DFT results

- InGaZnO4 in a low-density amorphous state at 5.53 g/cm³, In atom (bonded to 6 O; 3.99 Å from the defect) at an O vacancy holding two H (charge 0; as two H on metals; the missing O was bonded to 1 In and 2 Ga; nearest metals Ga at 1.6 Å, In at 2.2 Å, Ga at 2.5 Å, Zn at 2.9 Å and Ga at 3.6 Å): LAK on r²SCAN geometries (remark: such values missed their lab check, which had only other elements; a learned potential made the glass) quadrupole coupling C_Q of ¹¹⁵In 213 MHz